DFT results

| compound | symmetry | case | functional | remark | work function [eV] |
|---|---|---|---|---|---|
| MnCoF₄ | Cmmm | (100) face, d_slab = 10.1 Å | r2SCAN | not the ground state; doubtful: the run may have ended in a false, metastable or unconverged electronic or spin state | 5.1 |